DFT results

the aqueous cleavage of the Si-N bond of SiH-NH at a corner of the cage Si4(NH)6, whose other corners bear H (a cluster model of silicon nitride) by H3PO4, 3 further explicit waters, etchant at 1 mol/L, direct path with no adduct by r²SCAN-D4/SMD//B3LYP-D4 (remark: this method missed its lab check) => G_rel of the reactant complex (RC) at 25 °C, with the infinitely separated reactants set to zero -10.8 kJ/mol, ΔG(TS) vs. isolated reactants at 25 °C (Si–O formation, Si–N scission, 3 H transfers) -5.1 kJ/mol, ΔGPC relative to isolated reactants (T = 25 °C) -128.6 kJ/mol
Pca2₁ Hf0.5Zr0.5O2 with 3.12% Sr on cation sites, compensated by vacancies on 1.56% of O sites, (001) film at -2% biaxial strain, one quasi-random Zr16Hf15SrO63 cell, single domain, axis 1 the long one and 3 along the polarization as counted from fluorite by DFT (PBEsol) (remark: not checked against measurements) => e33 piezoelectric coefficient -0.86 C/m², e31 piezoelectric coefficient -0.68 C/m², e32 piezoelectric coefficient -1.73 C/m², e15 piezoelectric coefficient -0.03 C/m², e24 piezoelectric coefficient 0.77 C/m²
(2×1)-reconstructed Si(100) surface with each dimer atom capped by a single H, etch step (*Si)2(*SiH)SiF + HF(g) → (*Si)2SiF2 + *SiH2 (HF breaking the Si-Si dimer bond; doped with P; P in place of a subsurface Si, two bonds from the site), 1.18 nm² cell by r²SCAN+rVV10 (remark: a state is metallic, and so sensitive to the k-mesh) => change in zero-point energy from the adsorbed reactant to the transition state -0.11 eV, zero-point correction to the barrier measured from the separated reactants -0.04 eV, ZPE(adsorbed reactant state) − ZPE(separated reactants) 0.07 eV
alpha-GeTe in R3m, interstitial F, in the growth that favours it most, with chemical potentials relative to the elements of -3.31 eV for F by r²SCAN+rVV10 with HSE06 band edges (remark: a lower state may be missing; not checked against measurements) => defect formation energy at the valence band maximum (q = +1) 1.43 eV, defect formation energy at the valence band maximum (q = -1) 1.50 eV, defect formation energy E^f for a mid-gap Fermi level 1.14 eV
gaseous SnH2(NCMe), name: (acetonitrile)dihydridotin by binary-encounter-Bethe (BEB) theory on Hartree-Fock orbitals with an ωB97M-V threshold (remark: not checked against measurements) => k_ion (Maxwellian electrons, kBT = 2 eV) 1.3e-15 m³/s, k_ion (Maxwellian electrons, kBT = 3 eV) 6.5e-15 m³/s, k_ion (Maxwellian electrons, kBT = 5 eV) 2.8e-14 m³/s, k_ion (Maxwellian electrons, kBT = 10 eV) 1.1e-13 m³/s
Mo deposition on an Mo(321) substrate by thermal ALD with sequential exposures to Mo(CO)6 and then H2, doses: 10 Pa for 2 s then 100 Pa for 10 s, with 5 s purges by a mean-field microkinetic model on rev-vdW-DF2 (worse than guessing on published processes) (remark: this model missed its lab check; every site acts as a step edge in the model; the model has no sink for the precursor's carbon, so any that stays limits growth; saturation is unsure, as dense layers rebuild the surface; unlimited, CVD-like growth from an endless supply of gas, with solid C favoured; the precursor alone deposits more if its residues can form a compound) => net areal density of Mo atoms added per cycle at 200 °C 140 atoms/nm²
Ti-site Si in the TiN(111)/o-phase Hf0.5Zr0.5O2/TiN(111) capacitor enriched in O by 5.6 atoms/nm², in the electrode's outer plane at interface 1, at a site bonded to 3 N + 3 O, 6.3×10¹³ per cm² by DFT (PBEsol) (remark: one site in one model; not checked against measurements) => formation energy at the electrode Fermi level, referenced to Si and hcp Ti 3.64 eV
gas-phase DI channel e⁻ + COI2 → 2e⁻ + CI2⁺ + O by r²SCAN-D4//ωB97X-D3(BJ) (remark: not checked against measurements) => thermochemical onset at 0 K 15.42 eV